DFT results

1. α-cristobalite SiO2(101) with 4.9 single silanols per nm², band of the O-H stretch of weakly hydrogen-bonded OH bonded to Hf (one mode per cell) at the reacting site before the step O-Hf(C5H5)(OH)2* + H2O → O-Hf(OH)3* + CpH (earlier: HfCp(NMe2)3 binds at O-H and loses NMe2 as HNMe2, then H2O replaces the grafted group's NMe2 with OH, releasing HNMe2 (twice)), 1.6 nm² cell: rev-vdW-DF2 (remark: not checked against measurements) infrared intensity per cell for polarization perpendicular to the surface 30 km/mol
2. β-phase Si3N4 (0001) surface with areal densities of 6.0 NH2/nm² and 6.0 NH/nm², band of the torsion of NH2 bonded to Hf (mixed with the wag of NH2 bonded to Hf; rock of NH2 bonded to Hf; one mode per cell) at the reacting site after the step N-Hf(NH2)(NEtMe)2* + NH3 → N-Hf(NH2)2(NEtMe)* + HNEtMe (earlier: Hf(NEtMe)4 binds at N-H and loses NEtMe as HNEtMe, then NH3 replaces the grafted group's NEtMe with NH2, releasing HNEtMe), cell area 1.5 nm²: r²SCAN+rVV10 (remark: not checked against measurements; the product may have lower forms; less sure, as it couples to atoms that were held) infrared intensity per cell for polarization perpendicular to the surface 2.5 km/mol
3. otherwise H-terminated Si(001)-2×1, band of the symmetric Si-H stretch of SiH3 bonded to Ge (one mode per cell) at the reacting site after the step SiH3CH3(g) → SiH3* + CH3* (at the two atoms of one dimer (bare Si and bare Ge)), cell area 2.4 nm²: DFT (PBEsol) (remark: not checked against measurements; the product may have lower forms) infrared intensity per cell for polarization perpendicular to the surface 24 km/mol